First-principles data

Compound  System  Functional  Remark  Formation energy relative to the H-passivated site (q = +1) [eV]  Formation energy relative to the H-passivated site (q = 0) [eV]  Formation energy relative to the H-passivated site (q = -1) [eV]
Si dangling bond with one O and two C back-bonds close to the interface between a SiO2 overlayer and 3C-SiC(001)  0.8 Å into the 3C-SiC from interface 1, Fermi level at the VBM of 3C-SiC, against H2 molecules  HISS  one site in one model; not checked against measurements  -0.71  1.29  4.43